Calculated properties

Compound & Symmetry & Case & Functional & Calculated widest gap near the Fermi level [eV] & Calculated gap between filled and empty levels [eV] \\
\hline
ordered In0.5Ga0.5S & P-3m1 & neutral interstitial In, 32-atom simulation cell, +0.75% equibiaxial strain parallel to (0001) & PBE+D3(BJ) & 0.668 & 0.000 \\